Relaxed structures from a DFT study of these cases:
- tricarbonyl(trimethylenemethane)ruthenium adsorbed on a full inhibitor layer of ethanol (bound by EtOH + OH* → C2H5O* + H2O; 3.4 per nm²) on amorphous MoO3 with 4.1 OH per nm² (a model of molybdenum's native oxide)
- the reaction O-H* + Ru(tmm)(CO)3 → O-Ru(CO)3(tmm·H)* (Ru(tmm)(CO)3 = tricarbonyl(trimethylenemethane)ruthenium) at a full inhibitor layer of ethanol (bound by EtOH + OH* → C2H5O* + H2O; 3.4 per nm²) on amorphous MoO3 with 4.1 OH per nm² (a model of molybdenum's native oxide)
- the reaction Ru(tmm)(CO)3 → Ru(tmm)(CO)2* + CO (Ru(tmm)(CO)3 = tricarbonyl(trimethylenemethane)ruthenium) at a full inhibitor layer of ethanol (bound by EtOH + OH* → C2H5O* + H2O; 3.4 per nm²) on amorphous MoO3 with 4.1 OH per nm² (a model of molybdenum's native oxide)
- the reaction [C2H5O]* + Ru(tmm)(CO)3 → [C2H5O]Ru(tmm)(CO)2* + CO (Ru(tmm)(CO)3 = tricarbonyl(trimethylenemethane)ruthenium) at a full inhibitor layer of ethanol (bound by EtOH + OH* → C2H5O* + H2O; 3.4 per nm²) on amorphous MoO3 with 4.1 OH per nm² (a model of molybdenum's native oxide)
- tricarbonyl(trimethylenemethane)ruthenium adsorbed on a full inhibitor layer of ethanol (bound by EtOH + OH* → C2H5O* + H2O; 3.4 per nm²), less one molecule per cell, on amorphous MoO3 with 4.1 OH per nm² (a model of molybdenum's native oxide)
- the reaction O-H* + Ru(tmm)(CO)3 → O-Ru(CO)3(tmm·H)* (Ru(tmm)(CO)3 = tricarbonyl(trimethylenemethane)ruthenium) at a full inhibitor layer of ethanol (bound by EtOH + OH* → C2H5O* + H2O; 3.4 per nm²), less one molecule per cell, on amorphous MoO3 with 4.1 OH per nm² (a model of molybdenum's native oxide)
- the reaction Ru(tmm)(CO)3 → Ru(tmm)(CO)2* + CO (Ru(tmm)(CO)3 = tricarbonyl(trimethylenemethane)ruthenium) at a full inhibitor layer of ethanol (bound by EtOH + OH* → C2H5O* + H2O; 3.4 per nm²), less one molecule per cell, on amorphous MoO3 with 4.1 OH per nm² (a model of molybdenum's native oxide)
- the reaction [C2H5O]* + Ru(tmm)(CO)3 → [C2H5O]Ru(tmm)(CO)2* + CO (Ru(tmm)(CO)3 = tricarbonyl(trimethylenemethane)ruthenium) at a full inhibitor layer of ethanol (bound by EtOH + OH* → C2H5O* + H2O; 3.4 per nm²), less one molecule per cell, on amorphous MoO3 with 4.1 OH per nm² (a model of molybdenum's native oxide)

They can include metastable forms and reference structures, such as a clean host or a free molecule. Learned potentials proposed many of the starting structures, and made any amorphous part.

A slab (C8H22Mo24O75), relaxed in r2SCAN+rVV10 with the first 43 atoms held:
129
Lattice="13 0 0 -6.5 11.2583 0 0 0 27.5" pbc="T T F"
O -2.151 4.494 6
O -0.95 9.185 7.229
O 8.567 1.091 7.396
Mo -2.117 4.834 7.626
O -1.539 6.527 7.747
O 6.435 5.624 7.984
O 9.152 5.327 8.115
O -0.499 4.087 8.322
O 10.257 3.019 8.43
O 5.813 8.746 8.506
O 2.169 2.164 8.592
O 3.189 4.625 8.637
Mo -1.074 8.255 8.609
O 0.763 7.199 8.722
Mo 8.963 1.84 8.828
O 2.924 8.847 8.979
O 7.749 3.328 9.081
Mo 7.602 5.463 9.164
O -2.623 8.65 9.317
O 4.824 2.537 9.488
Mo 2.947 3.269 9.6
O 0.022 9.267 9.84
O 9.829 0.616 9.915
O -0.38 1.605 9.937
O 7.693 7.056 9.885
Mo 1.635 8.255 9.87
Mo -0.291 3.282 9.985
O -5.095 9.765 10.029
O 7.378 1.193 10.089
Mo 6.277 8.704 10.109
O -2.503 11.09 10.23
Mo 6.331 2.698 10.397
O 1.331 3.843 10.587
O 6.424 4.612 10.554
O -1.199 6.78 10.633
O 5.244 7.024 10.683
O 5.21 9.742 10.907
Mo -3.538 9.984 10.949
O 9.081 5.018 10.977
O -1.529 3.874 11.064
O 2.178 7.141 11.236
O 3.85 4.557 11.278
O 2.118 9.838 11.312
O 3.034 2.063 11.47
Mo 9.02 0.252 11.622
O 9.067 2.457 11.697
Mo 4.896 5.769 11.883
O -2.727 8.579 11.963
O 5.965 2.443 12.053
Mo 9.669 4.038 12.284
Mo -1.506 7.239 12.259
O 7.147 8.234 12.327
O -4.08 10.906 12.35
O 10.319 0.205 12.667
O 0.177 7.744 12.732
O 7.536 0.517 12.852
O -2.131 5.753 12.947
Mo 2.734 1.691 13.145
O 0.848 2.015 13.065
O 6.12 5.127 13.072
O 3.912 6.672 13.082
Mo 1.945 7.074 13.216
O 11.059 3.074 13.516
O 4.568 0.738 13.617
O 8.587 4.396 13.61
O 3.318 3.07 13.913
O 1.47 5.593 13.857
Mo 6.286 1.2 13.981
Mo 7.118 8.356 14.059
Mo -0.552 2.256 14.287
O -1.778 8.072 14.377
O 2.188 8.201 14.482
O 6.557 2.895 14.595
O -4.491 9.201 14.63
O 5.672 9.231 14.587
O 7.236 6.685 14.815
Mo 6.788 4.808 14.865
H -2.221 10.778 14.915
O 2.168 0.744 14.956
O 11.953 0.744 15.013
H 2.818 9.538 15.076
O 6.587 0.304 15.367
O 3.317 10.339 15.404
O -0.002 3.248 15.538
O 5.357 4.961 15.718
H -1.207 5.686 15.686
O -2.432 10.398 15.794
Mo -2.15 8.374 16.044
H -2.587 4.709 16.191
O 7.991 4.529 16.275
Mo 4.926 10.231 16.265
Mo -4.342 10.921 16.379
C -1.949 5.548 16.477
O -2.836 6.704 16.516
O 6.936 10.453 16.567
H 4.703 2.434 16.819
O -0.677 8.396 16.845
O 4.801 8.781 17.092
O -3.733 9.102 17.235
H -0.423 1.679 17.519
H 10.883 2.212 17.542
H 7.499 8.055 17.508
O 11.171 0.195 17.598
O 2.435 0.682 17.69
H -0.613 4.49 17.743
C -1.292 5.341 17.819
C 4.959 2.425 17.885
C 11.597 1.502 17.973
O 6.377 2.659 17.966
Mo 7.586 4.034 18.067
H -0.701 6.214 18.1
C -4.616 8.328 18.091
H 4.311 4.453 18.234
H 4.802 1.416 18.267
H -4.081 7.415 18.344
H 3.103 3.202 18.556
C 4.161 3.453 18.642
H -2.033 5.136 18.591
O 8.998 3.488 18.831
O 6.992 5.382 18.902
H -5.574 9.99 19.096
C -4.993 9.098 19.332
C 11.643 1.616 19.476
H -1.075 2.634 19.748
H 4.432 3.456 19.699
H 12.376 0.925 19.894
H 10.664 1.411 19.907
H -4.105 9.394 19.892
H 7.396 8.45 19.962

A slab (C15H28Mo24O78Ru), relaxed in r2SCAN+rVV10 with the first 43 atoms held:
146
Lattice="13 0 0 -6.5 11.2583 0 0 0 30" pbc="T T F"
O -2.151 4.494 6
O -0.95 9.185 7.229
O 8.567 1.091 7.396
Mo -2.117 4.834 7.626
O -1.539 6.527 7.747
O 6.435 5.624 7.984
O 9.152 5.327 8.115
O -0.499 4.087 8.322
O 10.257 3.019 8.43
O 5.813 8.746 8.506
O 2.169 2.164 8.592
O 3.189 4.625 8.637
Mo -1.074 8.255 8.609
O 0.763 7.199 8.722
Mo 8.963 1.84 8.828
O 2.924 8.847 8.979
O 7.749 3.328 9.081
Mo 7.602 5.463 9.164
O -2.623 8.65 9.317
O 4.824 2.537 9.488
Mo 2.947 3.269 9.6
O 0.022 9.267 9.84
O 9.829 0.616 9.915
O -0.38 1.605 9.937
O 7.693 7.056 9.885
Mo 1.635 8.255 9.87
Mo -0.291 3.282 9.985
O -5.095 9.765 10.029
O 7.378 1.193 10.089
Mo 6.277 8.704 10.109
O -2.503 11.09 10.23
Mo 6.331 2.698 10.397
O 1.331 3.843 10.587
O 6.424 4.612 10.554
O -1.199 6.78 10.633
O 5.244 7.024 10.683
O 5.21 9.742 10.908
Mo -3.538 9.984 10.949
O 9.081 5.018 10.977
O -1.529 3.874 11.064
O 2.178 7.141 11.236
O 3.85 4.557 11.278
O 2.118 9.838 11.312
O 3.018 2.057 11.459
Mo 9.026 0.251 11.627
O 9.074 2.452 11.694
Mo 4.892 5.773 11.886
O -2.726 8.571 11.962
O 5.969 2.462 12.058
Mo 9.669 4.038 12.285
Mo -1.511 7.228 12.261
O 7.148 8.279 12.342
O -4.077 10.898 12.352
O 10.311 0.192 12.692
O 0.17 7.752 12.731
O 7.536 0.531 12.839
O -2.118 5.724 12.935
Mo 2.731 1.692 13.139
O 0.83 1.952 13.08
O 6.127 5.146 13.065
O 3.906 6.678 13.082
Mo 1.942 7.098 13.213
O 11.061 3.03 13.513
O 4.573 0.76 13.568
O 8.59 4.39 13.614
O 3.287 3.091 13.889
O 1.472 5.631 13.886
Mo 6.279 1.231 13.952
Mo 7.127 8.394 14.076
Mo -0.566 2.208 14.299
O -1.811 7.993 14.366
O 2.211 8.25 14.455
O 6.546 2.914 14.608
O 5.711 9.302 14.63
O -4.477 9.219 14.664
O 7.209 6.717 14.812
H -2.178 10.705 14.832
Mo 6.764 4.833 14.878
O 2.245 0.744 14.954
O 11.945 0.725 15.109
H 2.92 9.445 15.142
O 6.563 0.314 15.331
O 0.002 3.235 15.514
O 9.232 1.722 15.583
O 3.389 10.183 15.637
O 5.32 4.982 15.702
H -1.211 5.584 15.687
O -2.355 10.354 15.726
Mo -2.083 8.335 16.044
O 7.955 4.614 16.288
H -2.535 4.663 16.408
Mo 5.048 10.207 16.39
Mo -4.222 10.933 16.386
C 8.897 2.107 16.587
C -1.863 5.511 16.563
O -2.731 6.679 16.607
O -0.562 8.379 16.749
O -5.958 10.566 16.658
H -0.698 1.805 17.207
H 4.864 2.418 17.193
O 5.191 8.732 17.171
O -3.62 9.108 17.239
H 1.305 10.75 17.152
H 2.436 8.543 17.328
O 2.664 0.695 17.668
H -0.417 4.507 17.745
O 11.212 0.163 17.811
C -1.066 5.379 17.837
H 7.587 8.205 17.755
H -0.43 6.251 17.993
C 11.794 1.46 18.107
Mo 7.651 4.24 18.153
C -4.437 8.389 18.21
C 1.233 10.775 18.231
H 10.95 2.122 18.317
C 5.082 2.565 18.257
H 4.387 4.611 18.301
O 6.498 2.817 18.36
H -3.946 7.432 18.372
C 2.351 8.629 18.404
H 7.102 0.288 18.653
H -1.726 5.245 18.694
H 4.911 1.616 18.768
H 3.194 3.387 18.758
C 4.244 3.673 18.839
O 6.918 5.635 18.758
C 1.422 9.559 18.948
H 0.627 0.801 19.026
O 9.094 4.013 19.01
H 2.609 7.747 18.978
C -0.25 1.398 19.27
Ru 3.214 10.535 19.294
H -5.109 10.093 19.361
H 0.087 2.416 19.484
C -4.556 9.163 19.496
H 4.483 3.831 19.892
H -3.572 9.394 19.905
H 12.274 1.004 20.166
H 7.898 8.554 20.218
C 9.636 0.858 20.329
C 4.55 9.685 20.325
C 1.538 9.726 20.373
H 0.926 10.478 20.858
H 1.781 8.863 20.981
O 5.273 9.111 21.011
O 9.464 1.717 21.073

A slab (C14H28Mo24O77Ru), relaxed in r2SCAN+rVV10 with the first 43 atoms held:
144
Lattice="13 0 0 -6.5 11.2583 0 0 0 30" pbc="T T F"
O -2.151 4.494 6
O -0.95 9.185 7.229
O 8.567 1.091 7.396
Mo -2.117 4.834 7.626
O -1.539 6.527 7.747
O 6.435 5.624 7.984
O 9.152 5.327 8.115
O -0.499 4.087 8.322
O 10.257 3.019 8.43
O 5.813 8.746 8.506
O 2.169 2.164 8.592
O 3.189 4.625 8.637
Mo -1.074 8.255 8.609
O 0.763 7.199 8.722
Mo 8.963 1.84 8.828
O 2.924 8.847 8.979
O 7.749 3.328 9.081
Mo 7.602 5.463 9.164
O -2.623 8.65 9.317
O 4.824 2.537 9.488
Mo 2.947 3.269 9.6
O 0.022 9.267 9.84
O 9.829 0.616 9.915
O -0.38 1.605 9.937
O 7.693 7.056 9.885
Mo 1.635 8.255 9.87
Mo -0.291 3.282 9.985
O -5.095 9.765 10.029
O 7.378 1.193 10.089
Mo 6.277 8.704 10.109
O -2.503 11.09 10.23
Mo 6.331 2.698 10.397
O 1.331 3.843 10.587
O 6.424 4.612 10.554
O -1.199 6.78 10.633
O 5.244 7.024 10.683
O 5.21 9.742 10.908
Mo -3.538 9.984 10.949
O 9.081 5.018 10.977
O -1.529 3.874 11.064
O 2.178 7.141 11.236
O 3.85 4.557 11.278
O 2.118 9.838 11.312
O 3.015 2.06 11.47
Mo 9.022 0.252 11.625
O 9.072 2.455 11.692
Mo 4.893 5.772 11.886
O -2.731 8.568 11.96
O 5.966 2.456 12.055
Mo 9.672 4.039 12.282
Mo -1.51 7.229 12.261
O 7.133 8.267 12.343
O -4.075 10.898 12.354
O 10.31 0.198 12.687
O 0.17 7.757 12.729
O 7.535 0.53 12.838
O -2.115 5.726 12.936
Mo 2.727 1.691 13.149
O 0.823 1.947 13.094
O 6.12 5.136 13.074
O 3.91 6.681 13.08
Mo 1.947 7.118 13.214
O 11.052 3.033 13.521
O 4.57 0.768 13.597
O 8.589 4.402 13.604
O 3.275 3.092 13.902
O 1.481 5.662 13.915
Mo 6.287 1.226 13.966
Mo 7.103 8.396 14.074
Mo -0.575 2.214 14.31
O -1.81 8.006 14.364
O 2.221 8.292 14.432
O 6.565 2.909 14.597
O 5.681 9.304 14.611
O -4.505 9.232 14.653
O 7.208 6.715 14.82
Mo 6.793 4.832 14.869
H -2.185 10.717 14.858
O 2.227 0.742 14.968
O 11.92 0.74 15.127
H 2.891 9.529 15.124
O 6.588 0.308 15.34
O -0.003 3.243 15.52
O 3.353 10.271 15.613
O 5.367 4.96 15.732
H -1.156 5.625 15.714
O -2.375 10.351 15.744
Mo -2.096 8.331 16.044
O 8.019 4.564 16.254
H -2.505 4.663 16.326
Mo 5.008 10.215 16.385
Mo -4.256 10.913 16.384
C -1.856 5.513 16.547
O -2.744 6.669 16.586
O -5.993 10.538 16.647
O -0.584 8.373 16.766
H 4.774 2.442 16.92
O 5.105 8.71 17.114
H -0.744 1.787 17.223
O -3.658 9.08 17.222
H 2.31 8.684 17.252
H 1.309 10.989 17.28
O 2.618 0.659 17.683
H 7.55 8.15 17.69
O 11.209 0.121 17.844
H -0.463 4.496 17.782
C -1.132 5.354 17.861
C 5.062 2.453 17.977
O 6.479 2.701 18.01
C 11.767 1.434 18.13
Mo 7.689 4.079 18.066
H -0.523 6.234 18.079
C -4.487 8.345 18.17
H 10.908 2.073 18.345
H 4.401 4.479 18.316
H -3.989 7.394 18.34
C 2.25 8.692 18.332
H 4.925 1.448 18.377
C 1.249 10.906 18.358
H 3.221 3.218 18.703
C 4.278 3.484 18.746
H -1.835 5.182 18.676
O 9.136 3.544 18.768
H 2.467 7.756 18.831
H 7.173 0.409 18.868
O 7.123 5.427 18.916
H 0.636 0.827 19.015
C 1.384 9.625 18.966
C -0.259 1.386 19.279
H -5.223 10.028 19.313
Ru 3.231 10.477 19.344
H 0.04 2.411 19.51
C -4.652 9.111 19.456
H 4.588 3.51 19.792
H -3.682 9.362 19.887
H 12.292 0.957 20.174
H 7.801 8.486 20.163
C 4.54 9.507 20.301
C 1.538 9.672 20.398
C 9.745 0.741 20.462
H 1.747 8.752 20.929
O 5.234 8.86 20.952
H 0.976 10.412 20.956
O 9.619 1.583 21.235

A slab (C8H22Mo24O75), relaxed in r2SCAN+rVV10 with the first 43 atoms held:
129
Lattice="13 0 0 -6.5 11.2583 0 0 0 27.5" pbc="T T F"
O -2.151 4.494 6
O -0.95 9.185 7.229
O 8.567 1.091 7.396
Mo -2.117 4.834 7.626
O -1.539 6.527 7.747
O 6.435 5.624 7.984
O 9.152 5.327 8.115
O -0.499 4.087 8.322
O 10.257 3.019 8.43
O 5.813 8.746 8.506
O 2.169 2.164 8.592
O 3.189 4.625 8.637
Mo -1.074 8.255 8.609
O 0.763 7.199 8.722
Mo 8.963 1.84 8.828
O 2.924 8.847 8.979
O 7.749 3.328 9.081
Mo 7.602 5.463 9.164
O -2.623 8.65 9.317
O 4.824 2.537 9.488
Mo 2.947 3.269 9.6
O 0.022 9.267 9.84
O 9.829 0.616 9.915
O -0.38 1.605 9.937
O 7.693 7.056 9.885
Mo 1.635 8.255 9.87
Mo -0.291 3.282 9.985
O -5.095 9.765 10.029
O 7.378 1.193 10.089
Mo 6.277 8.704 10.109
O -2.503 11.09 10.23
Mo 6.331 2.698 10.397
O 1.331 3.843 10.587
O 6.424 4.612 10.554
O -1.199 6.78 10.633
O 5.244 7.024 10.683
O 5.21 9.742 10.907
Mo -3.538 9.984 10.949
O 9.081 5.018 10.977
O -1.529 3.874 11.064
O 2.178 7.141 11.236
O 3.85 4.557 11.278
O 2.118 9.838 11.312
O 3.034 2.062 11.457
Mo 9.02 0.251 11.619
O 9.073 2.458 11.692
Mo 4.899 5.767 11.881
O -2.714 8.587 11.967
O 5.969 2.448 12.056
Mo 9.67 4.038 12.286
Mo -1.505 7.239 12.26
O 7.192 8.235 12.312
O -4.08 10.914 12.345
O 10.321 0.204 12.66
O 0.182 7.726 12.739
O 7.542 0.528 12.852
O -2.143 5.758 12.947
Mo 2.742 1.704 13.136
O 0.862 2.056 13.073
O 6.138 5.139 13.058
O 3.905 6.654 13.085
Mo 1.935 7.016 13.212
O 11.064 3.079 13.52
O 4.575 0.731 13.597
O 8.592 4.369 13.628
O 1.45 5.508 13.779
O 3.355 3.077 13.891
Mo 6.283 1.206 13.973
Mo 7.168 8.329 14.048
Mo -0.557 2.236 14.283
O -1.768 8.08 14.385
O 2.162 8.08 14.538
O 6.531 2.901 14.604
O 5.703 9.142 14.577
O -4.475 9.216 14.649
O 7.322 6.652 14.795
O 11.94 0.68 14.905
O 2.185 0.77 14.941
Mo 6.783 4.809 14.864
H -2.23 10.778 14.884
H 2.855 9.382 15.049
O 3.369 10.2 15.324
O 6.592 0.308 15.358
O -0.054 3.16 15.603
O 5.322 5.031 15.65
H -1.322 5.715 15.677
O -2.429 10.418 15.774
Mo -2.176 8.394 16.042
H 10.238 4.77 16.068
H 9.73 1.501 16.242
Mo 4.947 10.245 16.244
O 7.886 4.52 16.357
C -2.105 5.565 16.426
Mo -4.342 10.955 16.371
O -2.95 6.754 16.489
O 6.913 10.532 16.551
H 4.349 2.835 16.935
O -0.727 8.366 16.887
O 4.935 8.85 17.17
O -3.72 9.183 17.247
C 9.869 1.277 17.306
O 10.879 0.265 17.43
H 1.814 11.063 17.478
O 2.431 0.719 17.674
H -0.881 4.374 17.688
H 8.051 7.593 17.697
H 7.779 1.45 17.764
H 10.245 2.167 17.815
C -1.516 5.257 17.78
C 8.6 0.752 17.935
C 4.526 2.954 18.01
H 3.997 5.049 18.046
H -0.893 6.083 18.129
O 5.951 3.1 18.177
Mo 7.252 4.393 18.156
C -4.536 8.462 18.208
H 2.688 3.925 18.432
H 4.267 2.02 18.506
H -2.297 5.056 18.514
H 7.638 9.117 18.487
C 3.753 4.121 18.565
O 6.669 5.891 18.681
H 8.726 0.62 19.009
H -2.879 7.436 19.125
O 8.528 3.92 19.165
C -3.715 8.074 19.41
H 3.95 4.248 19.631
H -3.328 8.957 19.92
H 8.653 7.517 20.104

A slab (C8H22Mo24O75), relaxed in r2SCAN+rVV10 with the first 43 atoms held:
129
Lattice="13 0 0 -6.5 11.2583 0 0 0 27.5" pbc="T T F"
O -2.151 4.494 6
O -0.95 9.185 7.229
O 8.567 1.091 7.396
Mo -2.117 4.834 7.626
O -1.539 6.527 7.747
O 6.435 5.624 7.984
O 9.152 5.327 8.115
O -0.499 4.087 8.322
O 10.257 3.019 8.43
O 5.813 8.746 8.506
O 2.169 2.164 8.592
O 3.189 4.625 8.637
Mo -1.074 8.255 8.609
O 0.763 7.199 8.722
Mo 8.963 1.84 8.828
O 2.924 8.847 8.979
O 7.749 3.328 9.081
Mo 7.602 5.463 9.164
O -2.623 8.65 9.317
O 4.824 2.537 9.488
Mo 2.947 3.269 9.6
O 0.022 9.267 9.84
O 9.829 0.616 9.915
O -0.38 1.605 9.937
O 7.693 7.056 9.885
Mo 1.635 8.255 9.87
Mo -0.291 3.282 9.985
O -5.095 9.765 10.029
O 7.378 1.193 10.089
Mo 6.277 8.704 10.109
O -2.503 11.09 10.23
Mo 6.331 2.698 10.397
O 1.331 3.843 10.587
O 6.424 4.612 10.554
O -1.199 6.78 10.633
O 5.244 7.024 10.683
O 5.21 9.742 10.907
Mo -3.538 9.984 10.949
O 9.081 5.018 10.977
O -1.529 3.874 11.064
O 2.178 7.141 11.236
O 3.85 4.557 11.278
O 2.118 9.838 11.312
O 3.016 2.067 11.46
Mo 9.018 0.254 11.623
O 9.075 2.455 11.691
Mo 4.891 5.773 11.882
O -2.703 8.586 11.974
O 5.995 2.469 12.062
Mo 9.668 4.039 12.288
Mo -1.508 7.226 12.264
O 7.258 8.242 12.289
O -4.092 10.91 12.338
O 10.322 0.201 12.661
O 0.18 7.728 12.73
O 7.553 0.535 12.899
O -2.142 5.726 12.929
O 6.165 5.168 13.024
Mo 2.733 1.697 13.14
O 0.841 1.991 13.087
O 3.894 6.647 13.092
Mo 1.918 6.994 13.209
O 4.592 0.8 13.483
O 11.053 3.051 13.523
O 8.591 4.36 13.638
O 1.425 5.477 13.743
O 3.298 3.088 13.901
Mo 6.249 1.232 13.953
Mo 7.262 8.336 14.023
Mo -0.567 2.217 14.291
O -1.759 7.952 14.398
O 6.5 2.925 14.601
O 2.146 8.026 14.561
O -4.363 9.205 14.615
O 5.803 9.166 14.55
O 7.382 6.657 14.767
O 2.294 0.723 14.946
Mo 6.762 4.835 14.85
O 11.939 0.679 14.97
H 2.912 9.285 15.05
O 3.437 10.099 15.32
O 6.423 0.322 15.386
O 5.26 5.129 15.526
H 9.551 1.361 15.627
O -0.034 3.176 15.576
H -1.325 5.622 15.746
H -1.497 10.82 15.779
H 10.191 4.691 15.938
O -2.308 10.282 15.932
Mo -2.166 8.266 16.058
Mo 5.013 10.157 16.236
O 7.736 4.557 16.429
C -2.18 5.451 16.407
Mo -4.25 10.881 16.357
O -3.005 6.645 16.479
O -6.002 10.504 16.524
H 9.126 2.74 16.647
C 9.367 1.677 16.655
H 3.842 3.322 16.792
O -0.724 8.158 16.909
H 8.511 1.122 17.039
O 5.024 8.732 17.114
H 11.432 2.08 17.188
O -3.773 9.032 17.208
O 11.014 0.112 17.513
C 10.587 1.476 17.526
H 8.015 7.4 17.565
O 2.547 0.621 17.674
H -1.052 4.208 17.721
C -1.727 5.061 17.792
H 4.04 5.616 17.795
C 4.052 3.451 17.859
O 5.477 3.254 18.011
C -4.648 8.291 18.094
Mo 6.988 4.282 18.175
H 2.505 4.857 18.218
H -1.175 5.881 18.256
H 7.485 8.919 18.296
H 3.585 2.631 18.402
H -2.574 4.797 18.428
C 3.586 4.796 18.352
H 10.375 1.724 18.568
O 6.642 5.781 18.875
O 8.123 3.478 19.142
H -3.046 7.32 19.158
H 3.809 4.926 19.413
C -3.912 7.95 19.366
H -3.575 8.856 19.871
H 8.419 7.404 20.031

A slab (C15H28Mo24O78Ru), relaxed in r2SCAN+rVV10 with the first 43 atoms held:
146
Lattice="13 0 0 -6.5 11.2583 0 0 0 30" pbc="T T F"
O -2.151 4.494 6
O -0.95 9.185 7.229
O 8.567 1.091 7.396
Mo -2.117 4.834 7.626
O -1.539 6.527 7.747
O 6.435 5.624 7.984
O 9.152 5.327 8.115
O -0.499 4.087 8.322
O 10.257 3.019 8.43
O 5.813 8.746 8.506
O 2.169 2.164 8.592
O 3.189 4.625 8.637
Mo -1.074 8.255 8.609
O 0.763 7.199 8.722
Mo 8.963 1.84 8.828
O 2.924 8.847 8.979
O 7.749 3.328 9.081
Mo 7.602 5.463 9.164
O -2.623 8.65 9.317
O 4.824 2.537 9.488
Mo 2.947 3.269 9.6
O 0.022 9.267 9.84
O 9.829 0.616 9.915
O -0.38 1.605 9.937
O 7.693 7.056 9.885
Mo 1.635 8.255 9.87
Mo -0.291 3.282 9.985
O -5.095 9.765 10.029
O 7.378 1.193 10.089
Mo 6.277 8.704 10.109
O -2.503 11.09 10.23
Mo 6.331 2.698 10.397
O 1.331 3.843 10.587
O 6.424 4.612 10.554
O -1.199 6.78 10.633
O 5.244 7.024 10.683
O 5.21 9.742 10.908
Mo -3.538 9.984 10.949
O 9.081 5.018 10.977
O -1.529 3.874 11.064
O 2.178 7.141 11.236
O 3.85 4.557 11.278
O 2.118 9.838 11.312
O 3.045 2.053 11.439
Mo 9.008 0.252 11.626
O 9.089 2.465 11.695
Mo 4.887 5.78 11.881
O -2.732 8.568 11.962
O 5.983 2.461 12.057
Mo 9.687 4.041 12.282
Mo -1.507 7.235 12.267
O 7.174 8.265 12.322
O -4.081 10.915 12.343
O 10.31 0.201 12.666
O 0.188 7.747 12.708
O 7.54 0.536 12.879
O -2.132 5.73 12.928
O 0.881 2.019 13.049
O 6.194 5.198 12.995
Mo 2.774 1.696 13.118
O 3.904 6.659 13.096
Mo 1.942 7.097 13.222
O 11.087 3.063 13.521
O 4.576 0.781 13.554
O 8.608 4.348 13.656
O 3.329 3.108 13.855
O 1.47 5.635 13.914
Mo 6.258 1.222 13.982
Mo 7.221 8.319 14.056
Mo -0.513 2.233 14.269
O -1.731 8.001 14.355
O 2.213 8.254 14.456
O 6.474 2.955 14.572
O -4.461 9.299 14.61
O 7.521 6.631 14.737
O 5.747 9.04 14.683
Mo 6.827 4.835 14.804
O 12.028 0.679 14.916
O 2.245 0.788 14.984
H 2.954 9.501 15.09
O 6.559 0.387 15.409
O 3.499 10.271 15.425
O 5.319 5.248 15.454
O 0.031 3.172 15.571
H -1.324 5.634 15.594
H 3.413 3.854 15.949
H 10.194 4.717 15.872
O -2.43 10.26 15.883
Mo -2.15 8.346 16.017
C -2.154 5.488 16.294
Mo 5.093 10.256 16.324
Mo -4.159 10.845 16.286
O -2.957 6.68 16.385
O 7.585 4.505 16.503
O -5.956 10.474 16.546
H 9.503 1.227 16.603
H 10.911 2.281 16.868
O -0.731 8.266 16.926
C 3.326 3.87 17.036
H 1.741 5.277 17.105
H 3.342 6.022 17.18
H 8.045 7.224 17.165
O -3.821 8.946 17.231
C 10.294 1.496 17.316
H 2.722 3.009 17.337
O 4.973 8.902 17.302
O 11.109 0.339 17.5
C 2.746 5.173 17.518
O 4.643 3.608 17.579
H -1.014 4.221 17.58
O 2.623 0.538 17.735
C -1.645 5.106 17.664
H 5.133 1.261 17.814
C 8.221 8.064 17.837
Mo 6.213 4.546 17.87
H 7.282 8.603 17.951
H -1.284 10.747 17.965
H -1.04 5.911 18.086
H -2.475 4.892 18.34
O 5.889 6.143 18.308
C 5.359 0.433 18.483
H 9.08 2.793 18.507
C 9.734 1.932 18.646
H 2.68 5.205 18.608
H 6.42 0.511 18.748
H 9.151 1.129 19.1
H -3.292 7.089 19.052
O 6.896 3.787 19.225
C -4.266 7.565 19.17
H 10.535 2.215 19.331
O 0.624 3.278 19.372
C 1.25 2.334 19.475
H 8.034 6.835 19.581
H 4.584 2.661 19.739
C -5.677 10.763 19.72
C 4.602 0.52 19.766
Ru 2.304 0.751 19.798
H -2.353 9.686 19.797
O 6.42 10.082 19.83
H -4.172 8.381 19.889
C 4.279 1.786 20.297
C -2.475 10.619 20.334
H 4.2 1.924 21.369
H -2.574 10.526 21.41
C 1.998 0.907 21.621
O 1.804 0.996 22.744
